Computed values

## Si2Cl6 bound to the Si-terminated (210) face of TiSi (unit cell with b < c < a)
rev-vdW-DF2 results
remark: this method missed its lab check
adsorbate binding energy (negative = attractive): -0.99 eV
formation energy (gas-phase references: HCl, SiH4, H2): -5.74 eV

## diffusion of the Si self-interstitial along the coincidence interface of tetragonal MoSi2(110) with Ti-terminated TiN(111), lattices matched 4:9 by surface cells, in-plane rotation 0.1°, TiN lattice strained to fit by 0.9% and 0.6%
r²SCAN results
remark: this method missed its lab check; an idealized interface
point-defect segregation energy from bulk MoSi2 (negative if exothermic): -2.38 eV

## bare (-111)-oriented monoclinic HfO2 surface, ordered monolayer of the thiol C8H18S (R-SH → RS* + H*, R = octyl, H* on a surface anion), packing density 4.58 molecules/nm², 2 per supercell
rev-vdW-DF2 results
remark: this kind of calculation missed its lab check; such changes were mostly too negative; protons moved, so the layer isn't quite the equation's product
ΔΦ (vacuum level shift, no band bending): -0.72 eV

## NH2/H-terminated Si(100)-(2×1) (one of each per dimer, all NH2 on the same side of the dimer row), band of the rock of CH3 bonded to Si (the 3rd highest in wavenumber of 3 such; 2 modes per cell) at the reacting site after the step N-H* + SiMe3(NMe2) → N-SiMe3* + HNMe2, slab model with a cell area of 1.2 nm²
rev-vdW-DF2 results
remark: not checked against measurements; the product may have lower forms
infrared intensity per cell for polarization perpendicular to the surface: 0.1 km/mol

## oxygen vacancy near the a-HfO2/a-InGa3Zn2O8 interface, layer: amorphous InGa3Zn2O8, distance from interface 1: 1.4 Å, bonded atoms: 2 Ga + 1 Hf, Fermi level: VBM of a-InGa3Zn2O8, reference: O2 molecules
r²SCAN results
remark: one site in one model; includes a wider rearrangement of the stack; not converged with the cell's size; not checked against measurements
formation energy of the 0 charge state: 3.03 eV

## amorphous InGaZnO4 of low density (5.53 g/cm³), O atom (bonded to 2 In and 2 Zn; 2.98 Å from the defect) at interstitial H (charge -1; as H on metal; nearest metals Zn at 1.7 Å, Zn at 1.9 Å, Zn at 2.1 Å, Ga at 2.7 Å and Zn at 2.7 Å)
r²SCAN results
remark: not checked against measurements; a learned potential made the glass; usually not the lowest form at this charge; without the cell's charged background, about 0.2 eV higher per unit of positive charge; with the core hole its sign may differ
O 1s binding energy shift in the initial-state approximation, relative to the O mean in the pristine film: -0.27 eV
initial-state O 1s core-level binding energy shift relative to the same atom in the defect-free structure: -0.22 eV

## solid Ga2(C10H22N2O2)(Me)4 (C10H22N2O2 has SMILES CC(C)(C)N([O-])CCN([O-])C(C)(C)C), crystal of discrete molecules packed in C2/c, 2 f.u. in the primitive cell
rev-vdW-DF2 results
mean Ga–O bond distance: 1.934 angstrom
mean Ga–C bond distance: 1.981 angstrom
mean Ga–N bond distance: 2.116 angstrom
shortest intermolecular C···H distance: 2.74 angstrom
shortest nonbonded H...H distance between molecules: 2.29 angstrom
shortest intermolecular O···C distance: 3.35 angstrom

## Cr substituting for Ga at the 180° domain wall on (10-10) in wurtzite GaN, zigzag inversion domain wall IDB*, defect charge 0, one defect in every 99 Å² of wall plane
r2SCAN on r2SCAN+rVV10 geometries results
remark: not checked against measurements
Eb to the domain wall (positive if attractive): 0.263 eV
defect energy offset between the two domains, magnitude: 0.000 eV

## gallium(III) phosphide (space group P6_3mc, #186), T2-type planar fault (I3) lying on (0001), periodic images 51 Å apart
TASK on r2SCAN geometries results
remark: not checked against measurements; a shift away from the gap comes only from the repetition
calculated band gap reduction: 0.028 eV
valence band maximum relative to that of the perfect crystal: -0.008 eV
conduction band offset relative to the perfect crystal (positive upward): -0.036 eV

## amorphous Si3N4 with 4.3 NH2 and 4.3 NH per nm², reaction MoF6 → MoF5* + F* at a full inhibitor layer of acetic acid (bound by AcOH + NH2* → C2H3O2* + NH3; 4.3 per nm²), 1.16 nm² cell, gas at 10 Pa
transition-state theory on HSE06-D3(BJ)//r2SCAN+rVV10 results
remark: not checked against measurements; from a constrained structure, not a true saddle; its edge-sharing tetrahedra may be unusually reactive; one patch of a glass that a learned potential made; the slab has a lower form; with estimated vibrations
decadic logarithm of the reverse reaction rate constant, k in s⁻¹, at 400 °C: 5.7

## heavily molybdenum-doped SnO2 (P42/mnm) with 2.08% tin-site substitution (5.7×10²⁰ cm⁻³), without spin-orbit coupling, periodic arrangement of neutral dopant atoms, undoped bulk r2SCAN cell dimensions
LAK on r2SCAN geometries results
remark: not checked against measurements
ΔEV on doping (host-core aligned): 0.001 eV
spectral weight retained by the valence band edge: 100 %
Mo share of the VB edge: 0.0 %
exchange splitting of the valence band maximum (minority minus majority spin): 0.003 eV
CBM shift upon doping, with host-core alignment: 0.069 eV
spectral weight retained by the conduction band edge: 98 %

## wurtzite-type AlN with yttrium on 16.7% of the cation sites, segregated to every second (0001) plane, no applied stress or strain, Al40Y8N48 cell, mono-domain
PBEsol results
remark: not checked against measurements
piezoelectric tensor component e33: 1.69 C/m2
piezoelectric tensor component e31: -0.61 C/m2
piezoelectric tensor component e15: -0.42 C/m2
clamped-film piezoelectric coefficient e31,f: -1.32 C/m2

## alpha-Al2O3 (space group R-3c), N on O's site next to a vacancy of O, charge 0, spin 1/2, about C1 symmetry, nucleus: O with 4 Al at 1.85 to 1.97 Å, 3.26 Å from the atom with the most spin
HSE06 results
¹⁷O A_iso: -14.2 MHz
anisotropic part b of the ¹⁷O hyperfine interaction (A∥ = a_iso + 2b): -2.96 MHz
CQ(¹⁷O): 2.26 MHz
η: 0.61
Voronoi spin population of the atom: 0.022 electrons
Ns↑ − Ns↓ in the atom's PAW sphere: 0.002 electrons

## gaseous W(OH)3⁺, singlet, cation of: trihydroxotungsten
ωB97X-D3(BJ) results
zero-point vibrational energy: 1.063 eV
lowest harmonic vibrational frequency: 130 cm-1
maximum harmonic wavenumber ν̃_max: 3876 cm-1

## ruthenium aluminide (space group Pm-3m, #221), freestanding 1.17-nm-diameter nanowire oriented along the [100] direction, wire stoichiometry Al12Ru12, 24 atoms in the 1D unit cell
r²SCAN results
fraction of bulk bonds broken in the ideal cut (bond cutoff 3.1 Å): 22 %
fraction of undercoordinated atoms in the ideal bulk-cut structure: 67 %

## the gas-phase dissociative electron attachment e⁻ + MoCpCl(CO)3 → MoCl(CO)3⁻ + Cp
PBE0-D3(BJ)//ωB97X-D3(BJ) results
remark: not checked against measurements
0 K thermochemical threshold energy: -0.15 eV

## interstitial N in the subsurface of Al-terminated θ-CuAl2(001), nitrogen overlayer of 5.5 atoms/nm² (4 per cell), most loosely bound atom at its most stable interstitial site within a depth of 2.15 Å, others left adsorbed
rev-vdW-DF2 results
remark: a whole plane shifted sideways, so it may depend on the slab's size
lowest of three vibrational eigenfrequencies with only the N atom free to move: 489 cm-1
second lowest of the three N normal-mode frequencies in a rigid host: 533 cm-1
N local vibrational mode (LVM) frequency, highest of three, host frozen: 580 cm-1

## Zn-W codoped zincblende AlN with 6.25% and 2.08% of the cations replaced, respectively, cell and ions relaxed to zero stress, single Al44Zn3WN48 SQS cell
r2SCAN+rVV10 results
remark: not checked against measurements
total energy difference with respect to the wurtzite phase: 28.8 meV per formula unit

## amorphous In-Ga-Zn oxide (In:Ga:Zn = 5:1:6), O atom (bonded to 2 In and 2 Zn; 3.71 Å from the defect) at interstitial H (charge -1; as a hydroxyl; nearest metals In at 2.2 Å, Zn at 2.4 Å, Zn at 2.5 Å, In at 2.5 Å and In at 2.9 Å)
HSE06 on r2SCAN geometries results
remark: such values missed their lab check; a learned potential made the glass; metals trap two of the electrons, and in HSE06 such forms are almost never as stable as charge +1; includes a lasting rearrangement of the glass
¹⁷O NMR quadrupolar coupling parameter C_Q: 2.56 MHz

## V2GaC MAX phase, geometry optimized at the r²SCAN level
r2SCAN + Boltzmann transport with a constant mean free path results
remark: this method missed its lab check
low-field ordinary Hall constant at 295 K for a field applied along the a direction (positive if hole-like): -1.86 ×10⁻¹⁰ m³/C
ordinary Hall resistivity per unit field ρH/B at 295 K for weak B along c (negative for electron-like conduction): 0.683 ×10⁻¹⁰ m³/C
low-field ordinary Hall constant at 295 K, averaged over field directions (positive if hole-like): -1.01 ×10⁻¹⁰ m³/C

## Si-H cleavage reaction between the F⁻ anion and silicon in aqueous media (cluster model: Si(SiH3)2(OH)-H), 3 added explicit waters, c(etchant) = 1 mol/L, along the associative path
r2SCAN-D4/SMD//B3LYP-D4 results
remark: this method missed its lab check
free energy of the pre-reaction complex with respect to the isolated reactants at 25 °C: 15.8 kJ mol⁻¹
Gibbs free energy of the first transition state (Si-F bond formation) relative to the separated reactants at 25 °C: 42.6 kJ mol⁻¹
ΔG(separated reactants → intermediate adduct) at 25 °C: 34.3 kJ mol⁻¹
G_rel of TS2 (Si-H scission, 2 H transfers, T = 25 °C, isolated reactants as zero): 63.1 kJ mol⁻¹
relative Gibbs energy of the post-reaction complex (25 °C, separated reactants as zero): -46.8 kJ mol⁻¹

## ZrO2(-111) (monoclinic phase, bare surface), etch step *Zr + *OH + HF(g) → *Zr-F + H2O(g) (HF turning OH into H2O; once the site has reacted with 1 HF), in-plane supercell area: 1.33 nm2
HSE06-D3(BJ)//r2SCAN+rVV10 results
remark: not checked against measurements
E_rxn, isolated reactants to isolated products: -0.27 eV
reaction energy to the adsorbed products, referenced to the separated reactants, excluding desorption: -1.13 eV
reaction energy of the product desorption step: 0.86 eV

## diamond (C), substitutional Mn impurity, charge state -1
r²SCAN results
onsite force constant Φii of the manganese atom along any direction: 47.4 eV/Å²

## platinum dialuminide (space group Fm-3m, #225), diffusion of interstitial C
RPBE + harmonic transition-state theory on rescaled r2SCAN geometries and vibrations results
remark: not checked against measurements; a lower, broken-up form of the interstitial isn't counted
log10 of the diffusion coefficient in m²/s at 100 °C: -18.5
log10 of the diffusion coefficient in m²/s at 400 °C: -13.1
log10 of the diffusion coefficient in m²/s at 800 °C: -10.6
effective activation energy of diffusivity, −kB d(ln D)/d(1/T), at 400 °C: 0.91 eV
log₁₀[D₀/(m² s⁻¹)] at 400 °C: -6.3